Calculated properties

monoclinic Cs<sub>8</sub>O<sub>3</sub>Cl<sub>2</sub> (C2/m) was studied in DFT-HSE06, where its calculated band gap equals 2.25 eV.

Within DFT-HSE06, orthorhombic ZnSeO<sub>3</sub> (Pbca) is found to have a calculated band gap of 5.79 eV.